First-principles data

[ωB97M-V//PBE0-D3(BJ)] the gas-phase reaction HfCl2(NMe2)2 → HfCl(NMe2)2 + Cl (remark: not checked against measurements): ΔH_diss(298 K) of the bond = 532.6 kJ mol⁻¹, ΔG_rxn at 298 K and 1 bar = 493 kJ mol⁻¹, ΔG_rxn at 500 K and 1 bar = 466 kJ mol⁻¹, ΔG_rxn at 700 K and 1 bar = 439 kJ mol⁻¹
[CCSD(T)//PBE0-D3(BJ)] the gas-phase reaction Mo(CO)5(PMe3) → Mo(CO)5 + PMe3: ΔH_diss(298 K) of the bond = 197.9 kJ mol⁻¹
[CCSD(T)//PBE0-D3(BJ)] the gas-phase reaction TaCl5(SMe2) → TaCl5 + Me2S (remark: not checked against measurements): ΔH_diss(298 K) of the bond = 91.0 kJ mol⁻¹
[CCSD(T)//PBE0-D3(BJ)] the gas-phase reaction Sc(NHMe)3 → Sc(NHMe)2 + NHMe (remark: not checked against measurements): ΔH_diss(298 K) of the bond = 396.7 kJ mol⁻¹
[PBE0-D3(BJ)] gas-phase reaction GeMe3(OPh) → GeMe3 + OPh (remark: not checked against measurements): ΔH_diss(298 K) of the bond = 315.7 kJ mol⁻¹, reaction entropy change at 298 K, 1 bar = 182 J/(mol K)
[ωB97M-V//PBE0-D3(BJ)] gas-phase reaction IrBr2 → IrBr + Br (remark: not checked against measurements; spin-orbit coupling is treated only roughly): ΔH_diss(298 K) of the bond = 324.8 kJ mol⁻¹, ΔG_rxn at 298 K and 1 bar = 285 kJ mol⁻¹, ΔG_rxn at 500 K and 1 bar = 257 kJ mol⁻¹, ΔG_rxn at 700 K and 1 bar = 228 kJ mol⁻¹
[ωB97M(2)//PBE0-D3(BJ)] the gas-phase reaction ReF4 → ReF3 + F: ΔH_diss(298 K) of the bond = 450.2 kJ mol⁻¹
[ωB97M(2)//PBE0-D3(BJ)] gas-phase reaction CaI2 → CaI + I (remark: not checked against measurements): ΔH_diss(298 K) of the bond = 345.3 kJ mol⁻¹